Ag diffusion along the (10-12)[1-210] symmetric tilt grain boundary in hcp Ru by RPBE (remark: the same calculation in r2SCAN missed its lab check) → ΔE_sub of Ag relative to the most stable Ag state there 0.00 eV, substitutional silver–ruthenium vacancy pair energy relative to the most stable silver state there 0.98 eV